{"formula": "the gas-phase ion-pair formation e⁻ + TiClBr3 → TiClBr2⁺ + Br⁻ + e⁻", "xc": "PBE0-D3(BJ)//ωB97X-D3(BJ)", "remark": "not checked against measurements", "thermodynamic threshold energy at 0 K [eV]": 8.67}
{"formula": "amorphous SiO2 with 4.1 Si-CH3 per nm²", "case": "etch step (*O)3Si(CH3) + HF(g) → (*O)3SiF + CH4(g) (HF replacing CH3), at a site where one Si atom starts bonded to O at 1.62, O at 1.64, O at 1.67, C at 1.85 Å, 1.45 nm² cell", "xc": "transition-state theory on ωB97M-V//r2SCAN+rVV10 with a CCSD(T) cluster correction", "remark": "r2SCAN+rVV10 missed its lab check on barriers; may include the release of crowding strain; one patch of a glass that a learned potential made; one site of one small amorphous model", "log10(rate/s⁻¹) per free site, from the gas at 1 Torr and 25 °C": -25.3, "log10(rate/s⁻¹) per free site, from the gas at 1 Torr and 250 °C": -13.5, "log10(rate/s⁻¹) per free site, from the gas at 1 Torr and 600 °C": -7.2, "log10(k/s⁻¹) from the adsorbed state at 25 °C": -21.6, "log10(k/s⁻¹) from the adsorbed state at 250 °C": -7.4, "log10(k/s⁻¹) from the adsorbed state at 600 °C": 0.1}
{"formula": "platinum (Pt)", "sg": "Fm-3m", "case": "N bound to a monovacancy, N next to 4 Pt", "xc": "RPBE on rescaled r2SCAN geometries", "remark": "not checked against measurements; run without spin, though r2SCAN would give the crystal moments; a site further from the vacancy may bind it more", "ZPE-uncorrected E_bind(N_i–vacancy) with attraction taken as positive [eV]": 0.07, "trapping energy of interstitial nitrogen at the vacancy (positive if trapping is favourable, including r2SCAN zero-point energy) [eV]": 0.08}
{"formula": "pre-reactive complex of the abstraction ZrCl4 + SiH3 → ZrCl3 + SiH3Cl in the gas phase", "case": "doublet", "xc": "ωB97M-V//ωB97X-D3(BJ)", "remark": "not checked against measurements", "298 K enthalpy referenced to the isolated reactants [kJ/mol]": -18.5}
{"formula": "SnF4(001) slab", "case": "reaction Sn* + 4 F* + 4 Sn(acac)2(g) → Sn vacancy + Sn(acac)4(g) + 4 SnF(acac)(g) at a top Sn atom (originally bonded to 6 F), 1.65 nm² cell", "xc": "rev-vdW-DF2//r2SCAN+rVV10", "remark": "r2SCAN+rVV10 missed its lab check on which materials etch", "overall energy of reaction per atom etched [eV]": 2.82}
{"formula": "clean molybdenum (110) surface", "case": "HfCl4 adsorbed on a full inhibitor layer of butanal (bound by butanal → C4H7O* + ½ H2; 5.9 per nm²), less one molecule per cell,, 1.54 nm² cell, gas at 10 Pa", "xc": "transition-state theory on r2SCAN+rVV10", "remark": "not checked against measurements; the adsorbed precursor has a lower state, perhaps behind a barrier; with estimated vibrations", "log10 of the fractional coverage of physisorbed or chemisorbed intact molecules in equilibrium with the gas at 250 °C, not counting reactions": -9.2}
{"formula": "amorphous phase of In-Ga-Zn-O with 4:2:3 cation stoichiometry", "case": "Ga atom (bonded to 5 O at 1.83 to 2.01 Å), defect-free, quenched sample 5", "xc": "DFT-r2SCAN", "remark": "such values missed their lab check; a learned potential made the glass", "C_Q(⁷¹Ga) [MHz]": 9.2, "EFG tensor asymmetry": 0.83}
{"formula": "Sb_3 cluster adsorbed on a freestanding MoS2 monolayer with a top-side S vacancy concentration of 1/16", "case": "lowest form found, unreacted with the surface", "xc": "rev-vdW-DF2", "remark": "the same calculation in r2SCAN+rVV10 missed its lab check; each separated part has a vacancy of its own; a cluster changed between flat and heaped in this method; the flat form isn't level", "cluster binding energy per atom vs. separated adatoms on the surface (positive = bound) [eV]": -0.79, "adatom detachment energy (one atom, final state an isolated adatom) [eV]": -0.63}
{"formula": "hydroxylated monoclinic HfO2(001), with 7.6 bridging OH per nm²", "case": "C atom (in C9H24HfN3; bonded to 3 H and N; one of 3 alike) of the adsorbed product of the step O-H* + Hf(NEtMe)4 → O-Hf(NEtMe)3* + HNEtMe, coverage 0.95 per nm²", "xc": "r2SCAN on r2SCAN+rVV10 geometries", "remark": "the product may have lower forms", "net Bader charge of the carbon atom in the ground state [e]": 0.39, "Bader charge of C with the core hole (hole charge included) [e]": -0.79, "Bader electrons gained by the adsorbate upon core-hole creation (overestimates the charge transfer)": 0.15, "range of initial-state C 1s core-level shifts among like atoms (max − min) [eV]": 0.11}
{"formula": "O-deficient site (V_O) with added H close to the a-HfO2/a-InGaZn4O7 interface", "case": "0.9 Å into the amorphous InGaZn4O7 from interface 2", "xc": "DFT-r2SCAN", "remark": "one site in one model; one charge is only metastable; the glass itself may hold the carrier; the passivant doesn't stay bonded at the defect; a nearby site is lower; a lower state of another sort isn't counted; includes a wider rearrangement of the stack; the same calculation in HSE06 missed its lab check", "thermodynamic transition level ε(+2/+1) relative to the valence band maximum of amorphous InGaZn4O7 [eV]": 1.84}
{"formula": "gaseous TiF3(OH)", "case": "name: trifluoro(hydroxo)titanium", "xc": "B2GP-PLYP-D3(BJ)//ωB97X-D3(BJ)", "remark": "not checked against measurements", "vertical ionization energy [eV]": 13.13, "adiabatic IE [eV]": 12.09, "VEA [eV]": 0.24, "AEA [eV]": 1.22, "first VDE of the corresponding monoanion [eV]": 2.14}
{"formula": "clean Si(100)-p(2×2) with buckled dimers", "case": "band of the skeletal bend at N bonded to two C, Hf and Si (mixed with the skeletal bend at Si bonded to N and three Si; Hf-N stretch of N bonded to two C, Hf and Si; one mode per cell) at the reacting site after the step Hf(NEtMe)4 → Hf(NEtMe)3* + NEtMe*, 1.2 nm² cell", "xc": "r2SCAN+rVV10", "remark": "not checked against measurements; this method's intensities are noisy on Si and Ge, and weak ones by twofold or more; the product may have lower forms", "out-of-plane IR intensity per cell [km/mol]": 0.0}
{"formula": "carbon (C)", "sg": "Fd-3m", "case": "in tension along [100], other stresses relaxed", "xc": "DFT-r2SCAN", "spacing of the C-C neighbours stretched most by the load at 27.5% strain in tension [angstrom]": 1.704, "spacing of the C-C neighbours stretched most by the load at 30% strain in tension [angstrom]": 1.722, "spacing of the C-C neighbours stretched most by the load at 32.5% strain in tension [angstrom]": 1.742, "spacing of the C-C neighbours stretched most by the load at 35% strain in tension [angstrom]": 1.761, "spacing of the C-C neighbours stretched most by the load at 37.5% strain in tension [angstrom]": 1.781, "spacing of the C-C neighbours stretched most by the load at 40% strain in tension [angstrom]": 1.802}
{"formula": "underdense amorphous InGaZnO4 of density 5.53 g/cm³", "case": "O atom (bonded to 1 Ga and 2 Zn; 3.95 Å from the defect) at an O vacancy (charge +2; the missing O was bonded to 2 In and 1 Ga; nearest metals In at 2.2 Å, Ga at 2.3 Å, In at 2.4 Å, In at 3.3 Å and Ga at 3.6 Å)", "xc": "HSE06 on r2SCAN geometries", "remark": "such values missed their lab check; a learned potential made the glass", "¹⁷O quadrupole coupling constant (C_Q) [MHz]": 4.44}
{"formula": "an antiparallel bilayer of PtS2 in AbC AcB stacking", "case": "under a vertical pressure of 2 GPa, sites lettered from the bottom, anions in capitals", "xc": "DFT (LDA)", "remark": "not checked against measurements", "VB edge position relative to E_vac on the upper side [eV]": -5.678, "conduction band edge Ec relative to the vacuum level on the upper side [eV]": -4.858}
{"formula": "amorphous phase of In-Ga-Zn-O with 5:1:3 cation stoichiometry", "case": "O atom (bonded to 2 In and 2 Zn; 3.02 Å from the defect) at an O vacancy holding one H (charge -1; as H on metal; the missing O was bonded to 3 In and 1 Zn; nearest metals In at 1.9 Å, Zn at 2.3 Å, In at 2.3 Å, In at 2.5 Å and In at 3.7 Å)", "xc": "HSE06 on r2SCAN geometries", "remark": "such values missed their lab check; a learned potential made the glass; it may ionize in a larger cell; metals trap two of the electrons, and in HSE06 such forms are almost never as stable as charge +1", "¹⁷O quadrupole coupling constant (C_Q) [MHz]": 2.05}
{"formula": "tungsten carbide (WC)", "sg": "P-6m2", "case": "silicon diffusion by exchange with a vacancy, on C's site, paired with a vacancy of C", "xc": "RPBE on r2SCAN geometries", "remark": "not checked against measurements; activation energies built on it missed their lab check", "migration barrier within the (001) plane [eV]": 3.29, "upper-bound activation energy for migration in three dimensions [eV]": 6.40, "peak energy of the highest impurity–vacancy exchange step, measured from the most strongly bound impurity–vacancy pair [eV]": 2.23}
{"formula": "polar orthorhombic Hf0.5Zr0.5O2 (space group 29) with a cation-site Ge fraction of 6.25%", "case": "(111) film at -2% biaxial strain, one quasi-random Hf15Zr15Ge2O64 cell, uniform polarization reversal through the tetragonal structure", "xc": "DFT (LDA)", "remark": "the same calculation in r2SCAN+rVV10 missed its lab check; the tetragonal structure is distorted; real films switch at far lower fields", "forward-switching intrinsic Ec, from the steepest gradient of the energy–polarization path [MV/cm]": 13.6, "backward-switching intrinsic Ec, from the steepest gradient of the energy–polarization path [MV/cm]": 9.9}
{"formula": "gas-phase reaction of Co(CH2CHCH2)(CO)2 with SiH2Cl2 giving the oxidative-addition product Co(CH2CHCH2)(SiH2Cl)Cl(CO)2", "xc": "r2SCAN-D4//ωB97X-D3(BJ)", "remark": "the same calculation in ωB97M-V missed its lab check on transition metals' reaction enthalpies; a species has a lower, rearranged form", "ΔH of reaction at 298 K [kJ/mol]": 11.9}
{"formula": "CuAl2", "sg": "I4/mcm", "case": "free-standing 1.48 nm diameter [110] nanowire, 102 atoms per repeat, as Al68Cu34, 300 K, current along the wire", "xc": "DFT-r2SCAN", "remark": "not checked against measurements; the k-mesh may miscount a channel", "conductance in the ballistic limit [G₀]": 11.5, "ballistic conductance per unit area [×10¹⁵ S/m²]": 0.518, "ballistic conductance per unit area relative to bulk": 0.592, "electrical conductivity normalized to the bulk value for the same constant relaxation time": 0.234}
{"formula": "amorphous Si3N4, surface groups: 4.3 NH2/nm² + 4.3 NH/nm²", "case": "reaction [CHO2]* + Ru(tmm)(CO)3 → [CHO2]Ru(tmm)(CO)2* + CO (Ru(tmm)(CO)3 = tricarbonyl(trimethylenemethane)ruthenium) at a full inhibitor layer of HCOOH (bound by HCOOH + NH2* → CHO2* + NH3; 4.3 per nm²), 1.16 nm² cell, gas at 10 Pa", "xc": "transition-state theory on HSE06-D3(BJ)//r2SCAN+rVV10", "remark": "not checked against measurements; an unconfirmed saddle; its edge-sharing tetrahedra may be unusually reactive; one patch of a glass that a learned potential made; the slab has a lower form; with estimated vibrations", "common logarithm of the net per-site reaction rate in s⁻¹ at 150 °C, competition from other reactions ignored": -15.8, "common logarithm of the net per-site reaction rate in s⁻¹ at 250 °C, competition from other reactions ignored": -12.8, "common logarithm of the net per-site reaction rate in s⁻¹ at 350 °C, competition from other reactions ignored": -10.8}
{"formula": "bare, step-free CrB-type HfAl(010) surface with Hf as the terminating layer", "case": "cut with its top layer 1.00 Å above the next (Al) layer, primitive surface cell", "xc": "DFT-r2SCAN", "first-to-second-layer spacing relaxation, Δd12 (contraction negative) [%]": -22.9}
{"formula": "bare amorphous Al2O3", "case": "surface Al atom (bonded to 3 O, and to Cl of the adsorbate; 0.2 Å below the adsorbate-free surface's top heavy atom) beside intact adsorbed HfCl4, coverage 0.90 per nm²", "xc": "HSE06 ΔSCF on r2SCAN+rVV10 geometries", "remark": "its lab check passed, but had no case like this; one small patch, and a learned potential made the glass; its calibration, in a metal, may not carry over; at best metastable, as a reacted form is lower", "Al 2p3/2 XPS binding energy referred to the vacuum level of the surface before adsorption and calibrated to a single measured peak [eV]": 80.04}
{"formula": "SiH3SiH2SiH2 on Si-terminated NbSi2(10-12)", "xc": "r2SCAN+rVV10//rev-vdW-DF2", "remark": "the same calculation in rev-vdW-DF2 missed its lab check; some starts fell apart, so it may be short-lived", "formation energy (reference species: SiH4(g), H2(g)) [eV]": -1.75}
{"formula": "3-atom Al cluster on bare Ta-terminated θ-TaN(0001)", "case": "unreacted with the surface", "xc": "RPBE", "remark": "the same calculation in r2SCAN+rVV10 missed its lab check", "energy of the heaped or upright form less the flat-lying form [eV]": 2.12}
{"formula": "the gas-phase reaction NbEtF4 → NbF4 + Et", "xc": "r2SCAN-D4//PBE0-D3(BJ)", "remark": "not checked against measurements", "bond dissociation enthalpy at 298 K [kJ/mol]": 215.0}
{"formula": "SiH2 on unpassivated C54-TiSi2(001)", "case": "coverage 0.64 per nm², intact", "xc": "r2SCAN+rVV10", "remark": "the thin slab distorts; the surface is metastable, as it has a lower form", "ΔΦ_ads [eV]": 0.05}
{"formula": "surface reaction SiFI(a) → SiF(a) + I(a) over PtSi(011)", "xc": "non-spin-polarized r2SCAN+rVV10//rev-vdW-DF2", "remark": "the same calculation in rev-vdW-DF2 missed its lab check; these minima needn't be the lowest", "forward reaction barrier relative to the local minimum directly before the TS [eV]": 0.061, "reverse activation barrier from the local minimum immediately after the transition state [eV]": 0.657}
{"formula": "polar orthorhombic (Pca21) ZrO2 with Ge on 6.25% of the cation sites", "case": "(001) film at 0% biaxial strain, one quasi-random Zr30Ge2O64 cell", "xc": "r2SCAN+rVV10", "remark": "not checked against measurements", "a-axis lattice constant [angstrom]": 5.296, "b [angstrom]": 5.042, "unit-cell edge c [angstrom]": 5.069}
{"formula": "interstitial O in amorphous In-Ga-Zn oxide (In:Ga:Zn = 1:2:1)", "case": "at a site where it rests at charge 0 as a peroxide ion, with O bonded to Zn at 2.08 Å, Ga at 2.17 Å, In at 2.22 Å, and O bonded to Ga at 2.12 Å, In at 2.18 Å, Fermi level at the conduction band minimum, against ½O2", "xc": "HISS", "remark": "a learned potential made the glass; not checked against measurements, and a related check on crystals missed; a single hole may be bound too weakly; one site in one model; a lower form of another sort isn't counted", "defect formation energy, q = -1 [eV]": 0.13}
{"formula": "ReAl6", "sg": "Cmcm", "case": "aluminum self-interstitial (Al_i), Al-Al dumbbell on Al's site, oriented about ⟨1-12⟩", "xc": "DFT-r2SCAN", "ΔV_rel, 112-site supercell [Å3]": 8.1}
{"formula": "Pca2₁ Hf0.5Zr0.5O2 with Ga on 3.12% and Ta on 3.12% of the cation sites", "case": "stress-free, one quasi-random Hf15Zr15GaTaO64 cell", "xc": "DFT-HSE06", "mean strain-clamped static permittivity, electronic plus ionic": 23.3, "low-frequency dielectric constant along [100], the long axis, at constant strain": 19.8, "εb at fixed strain (static)": 25.4, "static dielectric constant along the polar c axis at fixed strain": 24.8}